compound & system & functional & average internal cell parameter u, in units of c \\
\hline
wurtzite-type AlN with beryllium substituted on 25% and germanium on 25% of the cation sites & stress-free, one quasi-random Al24Be12Ge12N48 cell & r²SCAN+rVV10 & 0.3783 \\